DFT results

formula  symmetry  theory  result
Zr₄Al₃C₆  P6₃/mmc, no. 194  r2SCAN meta-GGA  states at the Fermi level per eV per atom of its element (Zr 4d) 0.15; states at the Fermi level per eV per atom of its element (Al 3p) 0.005; states at the Fermi level per eV per atom of its element (C 2p) 0.044
IrPt5  Cmmm  r2SCAN meta-GGA  electrons per atom (filled shells, Ir 5d) 7.9; band centre from the Fermi level (filled shells, Ir 5d) -3.23 eV; electrons per atom (filled shells, Pt 5d) 8.9; band centre from the Fermi level (filled shells, Pt 5d) -3.65 eV
Ba2MnScS5  Cmc21  r2SCAN+rVV10  largest spin moment within a sphere 3.41 μB; best other order less best altermagnet -81 meV per magnetic atom
Sc₃NTe₃  P2₁/c, no. 14  r2SCAN meta-GGA  formation energy -1.57 eV per atom
Ta₂NbRh₃  Pmma, no. 51  r2SCAN meta-GGA  volume 15.6 Å³ per atom
ordered In₁.₇₅Ga₀.₂₅O₃  C2/c, no. 15  r2SCAN meta-GGA  bulk over shear modulus 2.55; longitudinal sound speed 6.13 km/s; transverse sound speed 3.11 km/s; mean sound speed 3.49 km/s; Debye temperature 445 K; minimum lattice thermal conductivity 1.3 W/(m K)
LaRhAu  Pmma, no. 51  r2SCAN meta-GGA  mean interband ε2 from 800 to 2500 nm 20
ordered Ge₀.₂₅Si₀.₇₅  P-4m2, no. 115  r2SCAN meta-GGA  nearest neighbours (Si–Si) 2.36 Å; nearest neighbours (Ge–Si) 2.39 Å